DFT results

r2SCAN+rVV10 run on (101)-oriented α-cristobalite SiO2 with a single-silanol surface concentration of 4.9 × 10¹⁴ cm⁻², surface O atom (bonded to Si, and to Al of the adsorbate; 0.3 Å below the adsorbate-free surface's top heavy atom) beside the adsorbed product of the step O-AlMe(OiPr)* + H → O-Al(OiPr)* + CH4 (earlier: AlMe2(OiPr) monomer binds at O-H and loses Me as CH4), at a coverage of 0.61/nm² (remark: the product may have lower forms) finished: O–Si bond length = 1.59 angstrom, oxygen–aluminum bond distance to the adsorbate = 1.73 angstrom